| Compound | Symmetry | System | Functional | Remark | Result |
|---|---|---|---|---|---|
| WMnPd14 | P4/mmm, No. 123 | neutral V_Pd center (site 2 of 5), 32-atom supercell | r²SCAN | - | mean radial displacement of the defect's first coordination shell (positive outward) -0.018 Å; maximum host-atom displacement Δr_max 0.033 Å |
| Ca2GaAl | Cmcm, No. 63 | neutral Ga_Al center, 32-atom supercell | r²SCAN | - | mean radial displacement of the defect's first coordination shell (positive outward) 0.005 Å; maximum host-atom displacement Δr_max 0.026 Å |
| Ti6ZnBi | Pm-3, No. 200 | neutral Bi_Zn center, 32-atom supercell | r²SCAN | - | mean radial displacement of the defect's first coordination shell (positive outward) 0.099 Å; maximum host-atom displacement Δr_max 0.099 Å |
| Ni3Cu2Al | P-3, No. 147 | neutral V_Al center, 36-atom supercell | r²SCAN | - | mean radial displacement of the defect's first coordination shell (positive outward) -0.041 Å; maximum host-atom displacement Δr_max 0.082 Å |
| Pd14SnSb | P4/mmm, No. 123 | neutral V_Pd center (site 3 of 5), 32-atom supercell | r²SCAN | - | mean radial displacement of the defect's first coordination shell (positive outward) -0.053 Å; maximum host-atom displacement Δr_max 0.068 Å |
| Ti2NbMn3 | P4/mmm, No. 123 | neutral V_Nb center, 24-atom supercell | r²SCAN | doubtful | mean radial displacement of the defect's first coordination shell (positive outward) -0.025 Å; maximum host-atom displacement Δr_max 0.175 Å |
| In6P4AsSb | C2, No. 5 | neutral V_P center (site 1 of 4), 36-atom supercell | r²SCAN | - | mean radial displacement of the defect's first coordination shell (positive outward) -0.238 Å; maximum host-atom displacement Δr_max 0.414 Å |
| Ir3Rh | C2/m, No. 12 | neutral V_Ir center (site 3 of 3), 32-atom supercell | r²SCAN | - | mean radial displacement of the defect's first coordination shell (positive outward) -0.019 Å; maximum host-atom displacement Δr_max 0.033 Å |
| In5AlN4As2 | P3m1, No. 156 | neutral V_N center (site 1 of 4), 36-atom supercell | r²SCAN | - | mean radial displacement of the defect's first coordination shell (positive outward) -0.147 Å; maximum host-atom displacement Δr_max 0.715 Å |
| Sn3Si3CGe5 | Cm, No. 8 | neutral V_Sn center (next to 1 C), 36-atom supercell | r²SCAN | doubtful: the result may have an error that comes from the set-up or the analysis | mean radial displacement of the defect's first coordination shell (positive outward) 0.287 Å |
| Cd5Hg2ZnS8 | Cm, No. 8 | neutral Zn_Hg center (site 2 of 2), 48-atom supercell | r²SCAN | - | mean radial displacement of the defect's first coordination shell (positive outward) -0.188 Å; maximum host-atom displacement Δr_max 0.213 Å |
| Cd5ZnSe4Te2 | Cm, No. 8 | neutral V_Se center (site 1 of 4), 36-atom supercell | HSE | - | mean radial displacement of the defect's first coordination shell (positive outward) -0.294 Å; maximum host-atom displacement Δr_max 0.787 Å |
| Sc4SeS3 | P63/mmc, No. 194 | neutral V_Sc center (next to 3 S and 3 Se), 48-atom supercell | r²SCAN | - | mean radial displacement of the defect's first coordination shell (positive outward) -0.002 Å; maximum host-atom displacement Δr_max 0.094 Å |
| Cs2NaAlF6 | Fm-3m | neutral F vacancy, 40-atom cell | r²SCAN | - | mean radial displacement of the defect's first coordination shell (positive outward) 0.060 Å; maximum host-atom displacement Δr_max 0.109 Å |
| SnGeIn4Se8 | R3m, No. 160 | neutral Sn_In center (6-fold site), 28-atom supercell | r²SCAN | - | mean radial displacement of the defect's first coordination shell (positive outward) 0.082 Å; maximum host-atom displacement Δr_max 0.324 Å |
| ZrTaSn2Se8 | P2/m, No. 10 | neutral V_Se center (next to 2 Sn and 1 Ta), 36-atom supercell | r²SCAN+D3(BJ) | - | mean radial displacement of the defect's first coordination shell (positive outward) 0.082 Å; maximum host-atom displacement Δr_max 0.504 Å |
| Sc3HfZn4 | P4/mmm | neutral Sc vacancy (site 1 of 2), 32-atom cell | r²SCAN | - | mean radial displacement of the defect's first coordination shell (positive outward) -0.241 Å; maximum host-atom displacement Δr_max 0.245 Å |
| Cd7HgS6Te2 | P3m1 | neutral S vacancy (site 6 of 6), 48-atom cell | r²SCAN | - | mean radial displacement of the defect's first coordination shell (positive outward) -0.308 Å; maximum host-atom displacement Δr_max 1.280 Å |
| In6GaPAs6 | P1 | neutral In vacancy (site 4 of 6), 42-atom cell | r²SCAN | - | mean radial displacement of the defect's first coordination shell (positive outward) -0.219 Å; maximum host-atom displacement Δr_max 0.329 Å |
| Nb4MoCN4 | P3m1, No. 156 | neutral Nb_Mo center, 40-atom supercell | r²SCAN | - | mean radial displacement of the defect's first coordination shell (positive outward) 0.028 Å; maximum host-atom displacement Δr_max 0.040 Å |
| Rb3RhF6 | P-1, No. 2 | neutral V_Rb center (6-fold site), 30-atom supercell | GGA-PBEsol | - | mean radial displacement of the defect's first coordination shell (positive outward) 0.097 Å; maximum host-atom displacement Δr_max 0.433 Å |
| Hf4Zr3C7 | R-3m, No. 166 | neutral Zr_Hf center (site 1 of 2), 42-atom supercell | r²SCAN | - | mean radial displacement of the defect's first coordination shell (positive outward) 0.015 Å; maximum host-atom displacement Δr_max 0.015 Å |
| AuAg5In2 | Pbam, No. 55 | neutral V_In center, 32-atom supercell | r²SCAN | - | mean radial displacement of the defect's first coordination shell (positive outward) -0.060 Å; maximum host-atom displacement Δr_max 0.115 Å |
| Rh4Ni | I4/m, No. 87 | neutral Ni_Rh center, 30-atom supercell | r²SCAN | - | mean radial displacement of the defect's first coordination shell (positive outward) -0.021 Å; maximum host-atom displacement Δr_max 0.036 Å |